Si-I, substitutional platinum atom, charge +1, spin 1/2, about C3v symmetry, nucleus: Si with 4 Si at 2.35 to 2.37 Å, 6.04 Å from the atom with the most spin, mean of 3 alike | DD-PBE0 on HSE06 geometries | net spin on the atom (in its Voronoi cell) 0.038 electrons